DFT results

| crystal | space group | theory | result |
|---|---|---|---|
| trigonal Cd2CsF6 | P-31m, no. 162 | DFT (r2SCAN) | unscreened Drude plasma frequency ħω_p 0.31 eV; smallest principal Drude plasma energy ħω_p 0.09 eV; lowest plasmon energy 0.73 eV; transparency window width above the plasmon energy 0.24 eV; plasmonic quality factor −ε1/ε2 at 633 nm 0.11; αs (opaque sample) 81 % |
| orthorhombic VHfB2 | Amm2, no. 38 | DFT (r2SCAN) | 5d-projected local density of states at the Fermi level per eV per hafnium atom 0.42; 3d-projected local density of states at the Fermi level per eV per vanadium atom 0.85; 2p-projected local density of states at the Fermi level per eV per boron atom 0.059 |
| monoclinic RhNiSc3 | P2_1/m, no. 11 | DFT (r2SCAN) | elastic tensor component C44 29.1 GPa; elastic tensor component C55 24.0 GPa; elastic tensor component C66 39.9 GPa; elastic tensor component C15 -6.7 GPa; elastic tensor component C25 2.5 GPa; elastic tensor component C35 0.4 GPa |
| orthorhombic InCuTi | Cmcm, no. 63 | DFT (r2SCAN) | 3d-projected local density of states at the Fermi level per eV per titanium atom 1.01; 3d-projected local density of states at the Fermi level per eV per copper atom 0.080; 5s-projected local density of states at the Fermi level per eV per indium atom 0.017; 5p-projected local density of states at the Fermi level per eV per indium atom 0.18 |
| tetragonal Co2Fe | I4/mmm, no. 139 | DFT (r2SCAN) | Bader volume averaged over Fe sites 11.1 Å3; Bader volume averaged over Co sites 11.1 Å3 |
| rhombohedral AlBiSe2 | R-3m, no. 166 | r2SCAN+rVV10 | NN Al–Se separation 2.53 Å; NN Bi–Se separation 2.89 Å |
| orthorhombic MnF3 | Pbam, no. 55 | r2SCAN+U shifted to the HSE06 gap | refractive index n along [100] at λ = 589 nm 1.89; refractive index along the b axis at 589 nm 1.82; nc(589 nm) 1.77 |
| monoclinic C4H2CoN2O5S | P2_1, no. 4 | r2SCAN+rVV10 | magnetic moment per atom 0.00 Bohr magnetons per atom |